Calculated properties

compound & system & functional & remark & change in out-of-plane polarization from 0 to 1 MV/cm, for the softer sign of the field [μC/cm2] & energy stored per unit volume at a through-thickness field of 1 MV/cm of the softer polarity [J/cm³] \\
\hline
anatase (TiO₂)_8 containing 1 substitutional Hf at Ti positions & coherent (101) film at 0% biaxial strain, one P-42m domain, with a, b, c as in ideal anatase, 0 K, strain held constant & r²SCAN+rVV10 with PBEsol's Born charges and ε∞ & this method missed its lab check; r2SCAN+rVV10 missed a lab check of how strain shifts anatase's soft mode & 5.56 & 2.72 \\
perovskite-phase BaTiO₃ & (001) film clamped to the lattice of SrMoO3, space group Cm, pseudocubic axes a ≤ b, single domain at 0 K and fixed strain & DFT-PBEsol & the same calculation in r2SCAN+rVV10 missed its lab check; the cell is polar, so this may be a frozen ferroelectric's response; r2SCAN+rVV10 missed a lab check of how strain shifts anatase's soft mode & 2.94 & 1.51 \\
rutile TiO2 with 2 Sc for Ti and 1 O vacancy in 8 formula units & lowest arrangement found, (101) film clamped to the lattice of RuO2, space group P1, the ideal rutile cell's axes, single domain at 0 K and fixed strain & DFT (LDA) & the same calculation in r2SCAN+rVV10 missed its lab check; r2SCAN+rVV10 missed a lab check of how strain shifts anatase's soft mode; undoped rutile TiO2 comes out much too soft & 3.71 & 1.86 \\
Ga-doped rutile TiO₂ with 2 Ga replacing Ti and 1 O vacancy per 8 formula units & lowest-energy configuration sampled, (001) thin film at +2% biaxial epitaxial strain, space group P1, axes referred to ideal rutile with a ≤ b, monodomain at 0 K and constant strain & DFT-PBEsol & the same calculation in r2SCAN+rVV10 missed its lab check; the cell is polar, so this may be a frozen ferroelectric's response; r2SCAN+rVV10 missed a lab check of how strain shifts anatase's soft mode; undoped rutile TiO2 comes out much too soft & 4.83 & 2.42 \\
perovskite SrTiO₃ with 1 Sr replaced by La and 1 Ti by Al in a supercell of 4 formula units & most stable ordering in the search, (001) layer under -1% equibiaxial strain, P2 phase, a ≤ b along the pseudocubic axes, evaluated for one domain at constant strain and 0 K & DFT (LDA) & the same calculation in r2SCAN+rVV10 missed its lab check; for one orientation of the dopants; r2SCAN+rVV10 missed a lab check of how strain shifts anatase's soft mode; omits the quantum motion that keeps real SrTiO3 non-polar & 5.02 & 2.48 \\
Al-doped rutile TiO₂ with 2 Al replacing Ti and 1 O vacancy per 16 formula units & lowest arrangement found, (110) film strained 50% of the way to the lattice of MoO2, space group Cm, the ideal rutile cell's axes a ≤ b, single domain at 0 K and fixed strain & r²SCAN+rVV10 with PBEsol's Born charges and ε∞ & this method missed its lab check; the rutile cell can't hold a distortion that may lower it; for one orientation of the dopants; the cell is polar, so this may be a frozen ferroelectric's response; r2SCAN+rVV10 missed a lab check of how strain shifts anatase's soft mode; undoped rutile TiO2 comes out much too soft & 5.15 & 2.53 \\
Al-doped rutile TiO₂ with 2 Al replacing Ti and 1 O vacancy per 8 formula units & lowest-energy configuration found, (100) film epitaxially strained to RuO₂, space group P1, ideal rutile axes, single domain at 0 K and constant strain & DFT-PBEsol & the same calculation in r2SCAN+rVV10 missed its lab check; functionals give different space groups; the cell is polar, so this may be a frozen ferroelectric's response; r2SCAN+rVV10 missed a lab check of how strain shifts anatase's soft mode; undoped rutile TiO2 comes out much too soft & 2.83 & 1.43 \\
perovskite SrTiO3 with 1 Hf for Ti in 4 formula units & (001) film at +1% biaxial strain, space group P1, pseudocubic axes a ≤ b, single domain at 0 K and fixed strain & r²SCAN+rVV10 with PBEsol's Born charges and ε∞ & this method missed its lab check; for one orientation of the dopants; seems to include a switch that may be irreversible; the cell is polar, so this may be a frozen ferroelectric's response; r2SCAN+rVV10 missed a lab check of how strain shifts anatase's soft mode; omits the quantum motion that keeps real SrTiO3 non-polar & 25.26 & 7.28 \\
perovskite SrTiO₃:Zr (1 Zr_Ti per 4 f.u.) & (001)-oriented film under +2% epitaxial strain, P1 symmetry, pseudocubic axes a ≤ b, monodomain at 0 K and fixed strain & DFT-PBEsol & the same calculation in r2SCAN+rVV10 missed its lab check; for one orientation of the dopants; seems to include a switch that may be irreversible; the cell is polar, so this may be a frozen ferroelectric's response; r2SCAN+rVV10 missed a lab check of how strain shifts anatase's soft mode; omits the quantum motion that keeps real SrTiO3 non-polar & 25.57 & 2.26 \\